Computed values

Calculations on Al₈Fe₄Sm (I4/mmm) with DFT-r2SCAN yield a mean interband ε2 from 800 to 2500 nm of 32.
With DFT-r2SCAN, we obtain for Ti5Co4In (P4/mmm) a mean interband ε2 from 800 to 2500 nm of 27.